First-principles data

When Ta substituting for W in Ba2La2ZnW2O12 [R-3] (1 in 4) is calculated with HSE06 (remark: doubtful: it includes the strain energy of another functional's geometry), the energy of substitution is 0.32 eV.
When a TiGeO₄(1 0 0) slab [I4̄m2, no. 119] (3.7 Å film) is calculated with LDA, the electron affinity χ is 4.93 eV.
We ran PBEsol on a neutral native Rh interstitial in Mg₃Ir₂RhSn₃ [P6̄2m, no. 189] (27-atom cell) and found that its density of states within about 0.4 eV of the Fermi energy is 0.468 states/eV per atom.
We ran PBEsol+D3(BJ) on a neutral Li interstitial in Li2SrAsH [Cmcm] (40-atom cell, from the pure elements) (remark: doubtful: it includes the strain energy of another functional's geometry) and found that its defect formation energy is 1.29 eV.
When Ir₂Cu₃Al₅ [C2/m, no. 12] is calculated with PBEsol, the density of states within about 0.4 eV of the Fermi energy is 0.303 states/eV per atom.
We ran r2SCAN on a WPt₅Cu₄(1 1 0) slab [P4/mmm, no. 123] (5.9 Å film) and found that its density of states within about 0.2 eV of the Fermi energy is 0.695 states/eV per atom.
When Hg₂SiS₄ [I4̄, no. 82] is calculated with r2SCAN, the unit-cell parameter a is 5.463 Å and the lattice parameter c is 10.94 Å.
We ran r2SCAN on the (10-10) surface of BaPd2Au [R-3m] (6.7 Å film) and found that its mean nearest-neighbor separation is 2.744 Å, its film thickness measured between the outermost atomic centers is 5.207 Å and its minimum atomic pair distance r_min is 2.634 Å.
When a Sc substitutional on Ca in Ca₂SnO₄ (dicalcium stannate) [Pbam, no. 55] (1 in 8) is calculated with r2SCAN, the unit-cell parameter a is 5.701 Å, the lattice parameter b is 9.668 Å, the lattice parameter c is 3.281 Å, the average bond length at the dopant site (7 nearest neighbors) is 2.290 Å and the change in cell volume per atom is -0.776 %.
When a nanosheet of RhPoBr [C2/m, no. 12] (1 layer) is calculated with HSE06+D3, the computed band-gap energy is 2.17 eV.
We ran PBEsol on a Hf substitutional on Zr (site 2 of 2) in ZrMoN₂ [R3̄, no. 148] (1 in 12) and found that its density of states within about 0.4 eV of the Fermi energy is 0.309 states/eV per atom.
We ran MVS on a TaPt(0 0 1) slab [Pmma, no. 51] (14.9 Å film) and found that its computed band-gap energy is 0.00 eV. As measured, bulk TaPt (phase not stated) has a band gap of 0 eV (a metal, no gap).
When the neutral S vacancy (site 2 of 3) in TiSn₃S₇Se [R3m, no. 160] (24-atom cell, from the pure elements) is calculated with HSE06 (remark: doubtful: it includes the strain energy of another functional's geometry), the defect formation energy is 1.16 eV.
When Sc₃Rh₂Pt [P4/mmm, no. 123] is calculated with r2SCAN (remark: doubtful), the density of states within about 0.2 eV of the Fermi energy is 0.422 states/eV per atom.
We ran HISS on the (010) surface of FeP4 [C2221] (10.1 Å film) and found that its computed Eg (direct) is 1.588 eV. Experiment gives bulk FeP4 (monoclinic, P21/c) a band gap of 0.32 eV (300 K, thermal gap, twice the resistivity activation energy, resistivity vs temperature).
We ran HLE17 on a BaThSb₂(112̄0) slab [R3̄m, no. 166] (9.2 Å film) and found that its ionization energy is 4.41 eV.
We ran LDA on a neutral Ni antisite on the Au site in Ni₇Au₂ [P3̄1m, no. 162] (27-atom cell, Au-rich) (remark: doubtful: it includes the strain energy of another functional's geometry) and found that its defect formation energy is -0.20 eV.
When O substituting for N (4-fold site) in Li3H3N2 [Pm] (1 in 8) is calculated with vdW-DF2 (remark: doubtful: it includes the strain energy of another functional's geometry), the energy of substitution is -0.14 eV.
When a Mn substitutional on Si (site 1 of 3) in SiGe [P6₃mc, no. 186] (1 in 18) is calculated with PBEsol0 (remark: doubtful: the moment doesn't fit the electron count, so bands are partly filled on this k-mesh), the computed ε(lowest unoccupied) − ε(highest occupied) is 0.000 eV, the total spin moment per cell is 4 μ_B and the maximum atom-resolved spin moment is 4.006 μ_B.
We ran r2SCAN on Rh₄CoNi₅ [C2/m, no. 12] and found that its minimum atomic pair distance r_min is 2.516 Å.
We ran HSE06 on a Mn₂ZnC(112̄0) slab [R3̄m, no. 166] (5.6 Å film) and found that its magnetic moment per atom is 1.58 μB/atom.
When Hf6ZrNbN8 [C2] is calculated with OFR2, the density of states within about 0.4 eV of the Fermi energy is 0.304 states/eV per atom.
We ran PBEsol on GeSiO4 [Pc] and found that its computed band-gap energy is 4.33 eV.
When a neutral native La interstitial in LaAgCuGe₂ [I4̄m2, no. 119] (25-atom cell) is calculated with HISS, the density of states within about 0.4 eV of the Fermi energy is 0.224 states/eV per atom.
We ran r2SCAN on a Pt₇Ag₅(0 0 1) slab [C2/m, no. 12] (13.7 Å film) and found that its electron work function is 5.29 eV.
When Pb₆SnS₇ [R3̄, no. 148] is calculated with r²SCAN+SOC (remark: doubtful: it includes the strain energy of another functional's geometry), the E_form is -0.54 eV per atom.
We ran HISS on a Nb substitutional on vanadium (3-fold site) in Ba₃V₂O₃S₄ [P6₃, no. 173] (1 in 4) and found that its total spin moment per cell is 4 μ_B and its maximum atom-resolved spin moment is 1.863 μ_B.
We ran r2SCAN on Cs₃RbTl₂Cl₁₀ [Pmm2, no. 25] (remark: doubtful: the cell and its end members may not have kept one structure) and found that its formation energy referenced to the I4mm phases of Cs₂TlCl₅ and Rb₂TlCl₅ is 0.798 meV per atom.
When a Si substitutional on In in InAl₅N₅As [P3m1, no. 156] (1 in 4) is calculated with HSE06, the energy of substitution is -3.15 eV.
We ran SG4 on the neutral Sn vacancy (6-fold site) in La₂Ag₂Sn₃ [P2₁/m, no. 11] (28-atom cell) and found that its density of states within about 0.4 eV of the Fermi energy is 0.398 states/eV per atom.
When an In₄GaP₄Sb(0 1 0) slab [Imm2, no. 44] (6.3 Å film) is calculated with HSE06, the computed Eg (direct) is 0.842 eV.
We ran r2SCAN on a CoCrP₂(0 1 0) slab [P2₁/m, no. 11] (9.2 Å film) (remark: doubtful: it includes the strain energy of another functional's geometry) and found that its specific surface energy is 1.84 J m⁻².